Simulation summary

Hf2V3Rh [R-3m] / SevenNet-l3i5 (machine-learned potential) / V/N: 16.2 A^3/atom
CuAgCoBr4 [#82], +3% uniaxial strain along [110] / DFT-r2SCAN / magnetic moment: 0.43 μB/atom
Ge3Si2 [Imm2] / DFT-PBEsol / enthalpy of formation: 0.02 eV per atom
CsRbLi2Te2 [P4mm], on the lattice of CsRbLi2Se2 / DFT-r2SCAN / static dielectric constant: 6.8